Calculated properties

PBEsol gives MgBeSn₂As₄ (I-4, #82) a harmonic mean of the directional hole effective masses of 0.120 m_e, an isotropic shear modulus μ (Hill approximation) of 29.21 GPa, an E_Hill of 75.13 GPa, a single-crystal elastic constant C11 of 81.34 GPa and a single-crystal elastic constant C12 of 46.51 GPa.
WC gives Li₂SnO₃ (Cmmm, #65) (remark: doubtful) a harmonic mean of the directional hole effective masses of 1.411 m_e.
LDA gives Bi₃SbO₂Te₄ (Cm, #8) a harmonic mean of the directional hole effective masses of 0.500 m_e.
r2SCAN gives InGa₅Sb₆ (Pmm2, #25) (remark: doubtful: the gap is so narrow that the bands may be inverted) a harmonic mean of the directional hole effective masses of 0.049 m_e.